Computed values

GLLB-SC run on NaOCN (R3m, rhombohedral) finished: computed excess of the least direct gap over the band gap in GLLB-SC = 0.14 eV